Relaxed structures from a DFT study of these cases:
- interstitial C in Al8Mo3 (C2/m)
- interstitial C next to a vacancy of Al in Al8Mo3 (C2/m)
- off-center C on Mo's site in Al8Mo3 (C2/m)
- interstitial C next to a vacancy of Mo in Al8Mo3 (C2/m)

They can include metastable forms and reference structures, such as a clean host or a free molecule. Learned potentials proposed many of the starting structures, and made any amorphous part.

A periodic cell (Al160CMo59), relaxed in r2SCAN:
220
Lattice="-6.4852 9.0841 9.8463 6.4852 9.0841 -9.8463 -11.8624 9.0841 -9.8419" pbc="T T T"
Mo -6.892 18.166 -16.331
Al -5.036 16.351 -15.176
Al -3.03 14.534 -14.351
Al -7.615 16.351 -14.354
Al -7.616 19.982 -14.354
Mo -1.18 12.722 -13.193
Mo -5.758 14.536 -13.192
Mo -5.758 18.167 -13.192
Al -3.874 12.718 -12.574
Al -8.457 14.536 -12.575
Al -3.872 16.351 -12.579
Al -8.457 18.167 -12.575
Al -8.468 21.806 -12.585
Al -1.989 10.9 -11.608
Al -6.575 12.717 -11.611
Al -1.988 14.536 -11.604
Al -6.575 16.351 -11.608
Al -6.575 19.986 -11.611
Al -4.611 10.897 -10.73
Al -9.192 12.717 -10.73
Al -0.019 12.722 -10.73
Al -4.605 14.536 -10.726
Al -9.191 16.351 -10.728
Al -4.605 18.167 -10.726
Al -9.192 19.986 -10.73
Al -9.208 23.633 -10.741
Mo 1.905 10.872 -9.876
Mo -2.698 9.083 -9.844
Mo -7.279 10.897 -9.844
Mo -11.858 12.72 -9.84
Mo -2.688 12.716 -9.835
Mo -7.271 14.533 -9.838
Mo -11.857 16.351 -9.84
Mo -2.67 16.351 -9.819
Mo -7.271 18.169 -9.838
Mo -11.858 19.983 -9.84
Mo -7.279 21.806 -9.844
Al -5.362 9.081 -8.956
Al 3.801 9.081 -8.965
Al -9.944 10.897 -8.957
Al -0.769 10.884 -8.965
Al -5.362 12.709 -8.955
Al -9.943 14.533 -8.954
Al -0.762 14.525 -8.953
Al -9.943 18.17 -8.954
Al -5.362 19.994 -8.955
Al -9.944 21.806 -8.957
Al -9.946 25.435 -8.954
Al -5.358 16.351 -8.944
Al -7.98 9.082 -8.073
Al 1.194 9.078 -8.088
Al -12.564 10.894 -8.078
Al -3.388 10.896 -8.07
Al -7.982 12.715 -8.077
Al 1.217 12.691 -8.101
Al -12.561 14.533 -8.073
Al -3.431 14.534 -8.085
Al -7.98 16.351 -8.073
Al -12.561 18.17 -8.073
Al -3.431 18.169 -8.085
Al -7.982 19.988 -8.077
Al -12.564 21.808 -8.078
Al -7.98 23.621 -8.073
Al -12.579 25.435 -8.077
Al -6.096 7.267 -7.104
Al 3.083 7.267 -7.113
Al -10.681 9.083 -7.107
Al -1.506 9.08 -7.111
Al -6.092 10.894 -7.108
Al 3.086 10.887 -7.116
Al -10.679 12.714 -7.112
Al -1.486 12.711 -7.14
Al -6.094 14.531 -7.114
Al -10.676 16.351 -7.112
Al -1.432 16.351 -7.139
Al -6.094 18.172 -7.114
Al -10.679 19.989 -7.112
Al -6.092 21.809 -7.108
Al -10.681 23.62 -7.107
Mo -8.794 7.267 -6.486
Mo 0.382 7.267 -6.494
Mo -4.207 9.084 -6.486
Mo -8.789 10.902 -6.485
Mo 0.388 10.888 -6.498
Mo -13.376 12.712 -6.49
Mo -4.198 12.72 -6.474
Mo -8.79 14.533 -6.486
Mo 0.443 14.492 -6.519
Mo -13.372 16.351 -6.487
Mo -8.79 18.17 -6.486
Mo -13.376 19.991 -6.49
Mo -4.198 19.983 -6.474
Mo -8.789 21.801 -6.485
Mo -13.378 23.621 -6.485
Mo -4.186 16.351 -6.387
Al -6.935 5.451 -5.324
Al 2.238 5.454 -5.336
Al -2.349 7.267 -5.331
Al -6.935 9.083 -5.324
Al 2.238 9.081 -5.336
Al -11.524 10.898 -5.33
Al -2.345 10.899 -5.331
Al -6.957 12.696 -5.33
Al 2.249 12.7 -5.348
Al -2.349 14.379 -5.287
Al -11.52 14.534 -5.336
Al -6.93 16.351 -5.338
Al -11.52 18.169 -5.336
Al -2.349 18.324 -5.287
Al -6.957 20.007 -5.33
Al -11.524 21.805 -5.33
C -2.318 16.351 -5.235
Al -0.339 16.351 -4.599
Al -0.339 5.449 -4.513
Al -4.927 7.267 -4.504
Al -9.515 9.085 -4.505
Al -0.339 9.086 -4.513
Al -4.933 10.901 -4.496
Al -9.523 12.716 -4.504
Al -0.325 12.691 -4.526
Al -4.991 14.441 -4.516
Al -14.095 14.534 -4.516
Al -9.524 16.351 -4.517
Al -14.095 18.169 -4.516
Al -4.991 18.262 -4.516
Al -9.523 19.987 -4.504
Al -14.101 21.805 -4.507
Al -4.933 21.801 -4.496
Mo 1.516 3.633 -3.355
Mo -3.069 5.447 -3.354
Mo 1.518 7.267 -3.354
Mo -3.069 9.087 -3.354
Mo 1.516 10.901 -3.355
Mo -12.25 12.719 -3.352
Mo -7.665 14.532 -3.356
Mo 1.466 14.548 -3.384
Mo -12.255 16.351 -3.355
Mo -7.665 18.171 -3.356
Mo -12.25 19.984 -3.352
Mo -7.66 7.267 -3.343
Mo -7.665 10.897 -3.346
Mo -3.08 12.707 -3.331
Mo -3.08 19.996 -3.331
Al -1.177 3.634 -2.723
Al -5.77 5.451 -2.724
Al -1.181 7.267 -2.735
Al -5.77 9.084 -2.724
Al -10.359 10.901 -2.728
Al -1.177 10.901 -2.723
Al -5.766 12.707 -2.681
Al -10.365 14.535 -2.729
Al -1.192 14.504 -2.693
Al -14.97 16.351 -2.746
Al -5.855 16.351 -2.744
Al -10.365 18.168 -2.729
Al -1.192 18.199 -2.693
Al -14.953 19.981 -2.739
Al -5.766 19.996 -2.681
Al -3.833 14.689 -1.902
Al -3.833 18.013 -1.902
Al 0.714 1.819 -1.761
Al -3.879 3.638 -1.756
Al 0.705 5.451 -1.768
Al -3.879 7.267 -1.768
Al -8.473 9.083 -1.758
Al 0.705 9.083 -1.768
Al -3.879 10.897 -1.756
Al -8.474 12.719 -1.762
Al 0.714 12.715 -1.761
Al -13.068 14.536 -1.768
Al -8.485 16.351 -1.762
Al 0.609 16.351 -1.809
Al -13.068 18.166 -1.768
Al -1.93 1.813 -0.879
Al -1.914 5.452 -0.886
Al -6.497 7.267 -0.878
Al -1.914 9.083 -0.886
Al -6.504 10.897 -0.883
Al -11.096 12.722 -0.884
Al -1.93 12.721 -0.879
Al -6.492 14.541 -0.891
Al -11.102 16.351 -0.887
Al -15.694 18.154 -0.894
Al -6.492 18.161 -0.891
Al -1.903 16.351 -0.849
Mo -4.58 5.45 -0.005
Mo -4.58 9.085 -0.005
Mo -9.173 10.903 0.011
Mo -4.581 12.747 -0.029
Mo -9.184 14.536 0.002
Mo 0.001 14.535 -0.002
Mo -13.776 16.351 -0.003
Mo -4.6 16.351 -0.012
Al -2.662 3.628 0.881
Al -2.659 7.267 0.886
Al -7.248 9.094 0.893
Al -2.662 10.906 0.881
Al -7.254 12.734 0.881
Al -11.848 14.537 0.891
Al -2.684 14.538 0.881
Al -7.266 16.351 0.884
Al -5.269 10.928 1.745
Al -5.253 7.267 1.769
Al -9.873 12.723 1.776
Al -5.292 14.54 1.758
Al -9.881 16.351 1.773
Al -3.393 5.438 2.717
Al -3.393 9.097 2.717
Al -7.971 10.907 2.706
Al -3.399 12.732 2.73
Al -7.992 14.539 2.735
Mo -6.042 9.126 3.327
Mo -6.097 12.73 3.348
Mo -10.693 14.535 3.36
Al -4.234 7.267 4.475
Al -4.236 10.919 4.498
Al -8.83 12.72 4.516
Al -6.81 10.928 5.321
Mo -5.02 9.071 6.462
Mo -6.484 9.084 9.845

A periodic cell (Al160CMo59), relaxed in r2SCAN:
220
Lattice="-6.4852 9.0841 9.8463 6.4852 9.0841 -9.8463 -11.8624 9.0841 -9.8419" pbc="T T T"
Mo -6.885 18.166 -16.334
Al -5.034 16.351 -15.176
Al -7.61 16.351 -14.358
Al -7.614 19.974 -14.358
Al -3.025 14.535 -14.349
Mo -1.177 12.722 -13.193
Mo -5.757 14.539 -13.19
Mo -5.757 18.164 -13.19
Al -3.87 12.725 -12.568
Al -8.457 14.539 -12.578
Al -3.871 16.351 -12.573
Al -8.457 18.164 -12.578
Al -8.451 21.79 -12.575
Al -1.967 10.909 -11.59
Al -6.569 12.726 -11.602
Al -1.981 14.537 -11.598
Al -6.576 16.351 -11.606
Al -6.569 19.977 -11.602
Al -4.604 10.909 -10.723
Al -9.192 12.721 -10.729
Al -0.01 12.72 -10.728
Al -4.601 14.541 -10.717
Al -9.195 16.351 -10.728
Al -4.601 18.162 -10.717
Al -9.192 19.982 -10.729
Al -9.185 23.621 -10.734
Mo 1.907 10.886 -9.87
Mo -2.697 9.085 -9.846
Mo -7.273 10.904 -9.839
Mo -2.686 12.725 -9.827
Mo -7.269 14.539 -9.826
Mo -2.688 16.351 -9.813
Mo -7.269 18.163 -9.826
Mo -7.273 21.798 -9.839
Al -5.355 9.084 -8.955
Al 3.792 9.077 -8.983
Al -9.945 10.898 -8.959
Al -0.759 10.873 -8.976
Al -9.954 14.53 -8.957
Al -9.954 18.172 -8.957
Al -9.945 21.805 -8.959
Al -9.938 25.435 -8.958
Al -5.354 12.723 -8.945
Al -0.771 14.551 -8.938
Al -5.356 16.351 -8.929
Al -5.354 19.98 -8.945
Al -7.976 9.082 -8.074
Al 1.2 9.069 -8.123
Al -12.578 10.888 -8.096
Al -3.388 10.898 -8.072
Al -7.99 12.714 -8.074
Al 1.2 12.692 -8.103
Al -12.575 14.528 -8.082
Al -8.005 16.351 -8.08
Al -12.575 18.175 -8.082
Al -7.99 19.989 -8.074
Al -12.578 21.815 -8.096
Al -7.976 23.621 -8.074
Al -12.566 25.435 -8.075
Al -3.398 14.548 -8.043
Al -3.398 18.154 -8.043
Al -6.09 7.267 -7.104
Al 3.093 7.267 -7.128
Al -10.678 9.082 -7.109
Al -1.5 9.078 -7.119
Al -6.091 10.896 -7.11
Al 3.083 10.885 -7.13
Al -10.688 12.705 -7.117
Al -1.485 12.695 -7.143
Al -6.109 14.527 -7.098
Al -10.696 16.351 -7.119
Al -6.109 18.175 -7.098
Al -10.688 19.997 -7.117
Al -6.091 21.807 -7.11
Al -10.678 23.621 -7.109
Al -1.496 16.351 -7.002
Mo -8.789 7.267 -6.486
Mo 0.387 7.267 -6.502
Mo -4.204 9.084 -6.486
Mo -8.792 10.896 -6.489
Mo 0.394 10.882 -6.502
Mo -13.377 12.705 -6.496
Mo -4.204 12.723 -6.481
Mo -8.812 14.533 -6.492
Mo 0.404 14.521 -6.488
Mo -13.383 16.351 -6.493
Mo -8.812 18.17 -6.492
Mo -13.377 19.997 -6.496
Mo -4.204 19.98 -6.481
Mo -8.792 21.807 -6.489
Mo -13.371 23.621 -6.487
Mo -4.199 16.351 -6.351
Al -7.042 16.351 -5.373
Al -6.933 5.449 -5.325
Al 2.24 5.459 -5.346
Al -2.346 7.267 -5.334
Al -6.933 9.085 -5.325
Al 2.24 9.076 -5.346
Al -11.526 10.89 -5.333
Al -2.345 10.898 -5.33
Al -6.962 12.692 -5.321
Al 2.252 12.702 -5.347
Al -2.353 14.429 -5.328
Al -11.53 14.523 -5.339
Al -11.53 18.18 -5.339
Al -2.353 18.274 -5.328
Al -6.962 20.01 -5.321
Al -11.526 21.813 -5.333
Al -0.335 5.448 -4.518
Al -4.925 7.267 -4.504
Al -9.51 9.083 -4.503
Al -0.335 9.086 -4.518
Al -4.928 10.91 -4.495
Al -9.534 12.703 -4.507
Al -0.323 12.666 -4.525
Al -14.092 14.519 -4.509
Al -5.008 14.494 -4.523
Al -9.572 16.351 -4.499
Al -0.16 16.351 -4.532
Al -14.092 18.184 -4.509
Al -5.008 18.209 -4.523
Al -9.534 19.999 -4.507
Al -14.099 21.813 -4.512
Al -4.928 21.793 -4.495
C -4.274 16.351 -3.841
Mo 1.525 3.64 -3.358
Mo -3.073 5.447 -3.353
Mo 1.519 7.267 -3.356
Mo -3.073 9.088 -3.353
Mo 1.525 10.894 -3.358
Mo -12.248 12.707 -3.351
Mo -3.056 12.718 -3.357
Mo -7.718 14.507 -3.37
Mo 1.538 14.533 -3.366
Mo -12.251 16.351 -3.356
Mo -7.718 18.196 -3.37
Mo -12.248 19.996 -3.351
Mo -3.056 19.985 -3.357
Mo -7.659 7.267 -3.344
Mo -7.662 10.897 -3.346
Al -1.125 14.513 -2.756
Al -5.99 16.351 -2.786
Al -1.125 18.19 -2.756
Al -1.183 3.633 -2.72
Al -5.77 5.448 -2.725
Al -1.185 7.267 -2.739
Al -5.77 9.087 -2.725
Al -10.356 10.893 -2.722
Al -1.183 10.902 -2.72
Al -5.736 12.742 -2.696
Al -10.372 14.518 -2.723
Al -14.925 16.351 -2.729
Al -10.372 18.185 -2.723
Al -14.936 19.997 -2.729
Al -5.736 19.96 -2.696
Al -3.74 15.006 -2.28
Al -3.74 17.697 -2.28
Al 0.711 1.825 -1.772
Al -3.877 3.613 -1.762
Al 0.701 5.452 -1.772
Al -3.881 7.267 -1.767
Al -8.467 9.082 -1.752
Al 0.701 9.083 -1.772
Al -3.877 10.921 -1.762
Al 0.711 12.709 -1.772
Al -13.052 14.529 -1.764
Al -8.52 16.351 -1.781
Al 0.687 16.351 -1.797
Al -13.052 18.174 -1.764
Al -8.452 12.71 -1.743
Al -1.953 1.769 -0.916
Al -1.919 5.449 -0.889
Al -6.499 7.267 -0.88
Al -1.919 9.085 -0.889
Al -6.495 10.899 -0.882
Al -11.09 12.71 -0.877
Al -1.953 12.765 -0.916
Al -6.442 14.554 -0.917
Al -11.101 16.351 -0.884
Al -6.442 18.149 -0.917
Al -15.67 18.166 -0.887
Al -1.869 16.351 -0.831
Mo 0.005 3.633 -0.005
Mo -4.585 5.453 0.002
Mo -0.001 7.267 -0.002
Mo -4.585 9.082 0.002
Mo -9.171 10.893 0.02
Mo 0.005 10.902 -0.005
Mo -4.578 12.733 -0.024
Mo -9.183 14.534 0
Mo 0.006 14.541 -0.019
Mo -13.761 16.351 -0.001
Mo -4.568 16.351 -0.043
Al -2.668 3.611 0.865
Al -2.67 7.267 0.884
Al -7.257 9.068 0.909
Al -2.668 10.923 0.865
Al -7.244 12.746 0.87
Al -11.84 14.535 0.892
Al -2.693 14.542 0.863
Al -7.256 16.351 0.862
Al -5.285 10.926 1.744
Al -5.285 14.55 1.723
Al -5.277 7.267 1.776
Al -9.873 12.721 1.775
Al -9.873 16.351 1.771
Al -3.397 5.428 2.71
Al -3.397 9.106 2.71
Al -7.97 10.924 2.703
Al -3.402 12.734 2.717
Al -7.985 14.541 2.727
Mo -6.092 12.736 3.344
Mo -6.081 9.097 3.359
Mo -10.689 14.535 3.361
Al -4.165 7.267 4.485
Al -4.234 10.917 4.5
Al -8.831 12.721 4.516
Al -6.808 10.952 5.321
Mo -4.947 9.086 6.481
Mo -6.479 9.077 9.828

A periodic cell (Al160CMo59), relaxed in r2SCAN:
220
Lattice="-6.4852 9.0841 9.8463 6.4852 9.0841 -9.8463 -11.8624 9.0841 -9.8419" pbc="T T T"
Mo -6.895 18.167 -16.33
Al -5.036 16.351 -15.174
Al -3.027 14.538 -14.351
Al -7.614 16.351 -14.352
Al -7.615 19.984 -14.354
Mo -1.175 12.725 -13.192
Mo -5.759 14.535 -13.193
Mo -5.759 18.167 -13.193
Al -3.873 12.723 -12.575
Al -8.456 14.535 -12.577
Al -3.871 16.351 -12.572
Al -8.456 18.168 -12.577
Al -8.458 21.802 -12.577
Al -1.993 10.909 -11.608
Al -6.575 12.717 -11.612
Al -1.985 14.538 -11.607
Al -6.575 16.351 -11.608
Al -6.575 19.985 -11.612
Al -4.608 10.896 -10.734
Al -9.193 12.712 -10.731
Al -0.022 12.733 -10.72
Al -4.601 14.53 -10.73
Al -9.19 16.351 -10.727
Al -4.601 18.173 -10.73
Al -9.193 19.991 -10.731
Al -9.197 23.626 -10.735
Mo 1.905 10.882 -9.869
Mo -7.275 10.898 -9.844
Mo -11.857 12.714 -9.843
Mo -2.686 12.714 -9.837
Mo -7.267 14.531 -9.828
Mo -11.855 16.351 -9.837
Mo -2.685 16.351 -9.843
Mo -7.267 18.172 -9.828
Mo -11.857 19.988 -9.843
Mo -7.275 21.805 -9.844
Al -5.36 9.079 -8.958
Al 3.804 9.085 -8.958
Al -9.948 10.891 -8.957
Al -0.766 10.878 -8.973
Al -5.354 12.696 -8.966
Al -9.946 14.533 -8.954
Al -5.345 16.351 -8.967
Al -9.946 18.17 -8.954
Al -5.354 20.006 -8.966
Al -9.948 21.811 -8.957
Al -9.942 25.435 -8.953
Al -0.775 14.55 -8.948
Al -7.977 9.081 -8.073
Al 1.198 9.078 -8.091
Al -12.564 10.893 -8.076
Al -3.39 10.886 -8.081
Al -8.001 12.706 -8.085
Al 1.2 12.702 -8.089
Al -12.567 14.531 -8.077
Al -3.396 14.529 -8.075
Al -7.985 16.351 -8.086
Al -12.567 18.172 -8.077
Al -3.396 18.174 -8.075
Al -8.001 19.997 -8.085
Al -12.564 21.81 -8.076
Al -7.977 23.622 -8.073
Al -12.573 25.435 -8.069
Al -1.492 12.689 -7.152
Al -6.096 14.498 -7.167
Al -6.096 18.205 -7.167
Al -6.094 7.267 -7.106
Al 3.084 7.267 -7.108
Al -10.681 9.081 -7.108
Al -1.505 9.078 -7.115
Al -6.093 10.893 -7.112
Al 3.082 10.894 -7.112
Al -10.679 12.712 -7.107
Al -10.677 16.351 -7.112
Al -1.516 16.351 -7.061
Al -10.679 19.99 -7.107
Al -6.093 21.81 -7.112
Al -10.681 23.622 -7.108
Mo -8.794 7.267 -6.487
Mo 0.383 7.267 -6.499
Mo -4.205 9.083 -6.486
Mo -8.789 10.9 -6.485
Mo 0.387 10.889 -6.497
Mo -13.377 12.713 -6.492
Mo -4.199 12.705 -6.487
Mo -8.771 14.542 -6.476
Mo 0.385 14.526 -6.493
Mo -13.377 16.351 -6.491
Mo -4.227 16.351 -6.456
Mo -8.771 18.161 -6.476
Mo -13.377 19.99 -6.492
Mo -4.199 19.998 -6.487
Mo -8.789 21.803 -6.485
Mo -13.381 23.62 -6.484
Al -2.327 14.432 -5.359
Al -6.988 16.351 -5.351
Al -2.327 18.271 -5.359
Al -6.933 5.451 -5.327
Al 2.24 5.452 -5.335
Al -2.349 7.267 -5.334
Al -6.933 9.084 -5.327
Al 2.24 9.082 -5.335
Al -11.524 10.894 -5.331
Al -2.343 10.895 -5.334
Al -6.948 12.692 -5.319
Al 2.244 12.713 -5.341
Al -11.527 14.529 -5.334
Al -11.527 18.173 -5.334
Al -6.948 20.011 -5.319
Al -11.524 21.809 -5.331
Al -0.337 5.449 -4.513
Al -4.927 7.267 -4.507
Al -9.512 9.08 -4.505
Al -0.337 9.085 -4.513
Al -4.931 10.905 -4.5
Al -9.527 12.701 -4.505
Al -0.325 12.685 -4.509
Al -4.939 14.356 -4.494
Al -14.097 14.528 -4.509
Al -9.543 16.351 -4.491
C -4.833 16.351 -4.49
Al -0.218 16.351 -4.549
Al -14.097 18.175 -4.509
Al -4.939 18.347 -4.494
Al -9.527 20.002 -4.505
Al -14.1 21.803 -4.508
Al -4.931 21.798 -4.5
Mo 1.521 3.634 -3.354
Mo -7.655 7.267 -3.35
Mo 1.52 7.267 -3.354
Mo 1.521 10.901 -3.354
Mo -12.245 12.715 -3.355
Mo -7.703 14.506 -3.36
Mo 1.521 14.538 -3.371
Mo -12.247 16.351 -3.358
Mo -7.703 18.197 -3.36
Mo -12.245 19.988 -3.355
Mo -3.068 5.446 -3.35
Mo -3.068 9.088 -3.35
Mo -7.66 10.894 -3.346
Mo -3.071 12.721 -3.343
Mo -3.071 19.982 -3.343
Al -1.189 14.567 -2.772
Al -5.843 16.351 -2.76
Al -1.189 18.136 -2.772
Al -1.176 3.637 -2.721
Al -5.768 5.451 -2.729
Al -1.18 7.267 -2.735
Al -5.768 9.084 -2.729
Al -10.358 10.895 -2.728
Al -1.176 10.897 -2.721
Al -5.774 12.704 -2.668
Al -10.366 14.525 -2.727
Al -14.937 16.351 -2.731
Al -10.366 18.178 -2.727
Al -14.943 19.985 -2.731
Al -5.774 19.999 -2.668
Al 0.701 1.807 -1.774
Al -3.88 3.636 -1.757
Al 0.705 5.451 -1.768
Al -3.883 7.267 -1.767
Al -8.471 9.081 -1.761
Al 0.705 9.084 -1.768
Al -3.88 10.899 -1.757
Al -8.478 12.71 -1.761
Al 0.701 12.727 -1.774
Al -13.061 14.534 -1.77
Al -3.802 14.652 -1.85
Al -8.497 16.351 -1.786
Al 0.667 16.351 -1.796
Al -3.802 18.051 -1.85
Al -13.061 18.168 -1.77
Al -1.92 1.796 -0.893
Al -1.914 5.452 -0.884
Al -6.502 7.267 -0.885
Al -1.914 9.082 -0.884
Al -6.507 10.886 -0.873
Al -11.093 12.722 -0.888
Al -1.92 12.739 -0.893
Al -6.491 14.545 -0.908
Al -11.098 16.351 -0.889
Al -15.682 18.16 -0.888
Al -6.491 18.158 -0.908
Al -1.886 16.351 -0.835
Mo -4.584 5.452 0.006
Mo -4.584 9.082 0.006
Mo -9.171 10.904 0.009
Mo -4.581 12.737 -0.022
Mo -9.179 14.538 -0.006
Mo 0 14.54 0.002
Mo -13.764 16.351 -0.002
Mo -4.599 16.351 -0.039
Mo -9.179 18.165 -0.006
Mo 0 18.163 0.002
Al -2.665 3.623 0.879
Al -2.667 7.267 0.889
Al -7.26 9.068 0.898
Al -2.665 10.912 0.879
Al -7.252 12.74 0.874
Al -11.845 14.539 0.889
Al -2.681 14.534 0.888
Al -7.266 16.351 0.874
Al -5.284 7.267 1.773
Al -5.285 10.916 1.758
Al -9.875 12.733 1.765
Al -5.287 14.541 1.755
Al -9.879 16.351 1.768
Al -3.4 5.438 2.719
Al -3.4 9.097 2.719
Al -7.977 10.93 2.694
Al -3.403 12.724 2.735
Al -7.99 14.54 2.731
Mo -6.098 12.729 3.349
Mo -6.1 9.092 3.354
Mo -10.691 14.536 3.36
Al -4.195 7.267 4.494
Al -4.241 10.906 4.505
Al -8.829 12.724 4.513
Al -6.81 10.934 5.337
Mo -4.964 9.081 6.475
